compound  space group  method  atomic volume [Å³ per atom]
Nb4Ni3  P6/mmm  DFT (r2SCAN)  15
MoSTe  P6_3mc  optB88-vdW  22